First-principles data

Calculations on the reaction O-H* + Ru(acac)2(CO)2 → O-Ru(acac)(CO)2* + Hacac (Ru(acac)2(CO)2 = bis(acetylacetonato)dicarbonylruthenium) at a full inhibitor layer of (dimethylamino)trimethylsilane (bound by SiMe3(NMe2) + H* → SiC3H9* + C2H7N; 0.7 per nm²) on methylated amorphous SiO₂ as a model for SiOCH, with 2.8 Si–CH₃ nm⁻² and 1.4 OH nm⁻² (1.45 nm² cell, gas at 10 Pa) with transition-state theory on HSE06-D3(BJ)//r²SCAN+rVV10 (remark: not checked against measurements; from a constrained structure, not a true saddle; one patch of a glass that a learned potential made; the slab may have a lower form; the top may be a constrained point on the way into the layer; with estimated vibrations) yield an Arrhenius activation energy Ea with the adsorbed state as initial state, T = 250 °C of 2.24 eV, a log10(k/s⁻¹) from the adsorbed state at 250 °C of -9.9, a log10 kr (reverse reaction, kr in s⁻¹) at 250 °C of 3.8 and a log10 of the fraction of impinging molecules that react at 250 °C of -19.2.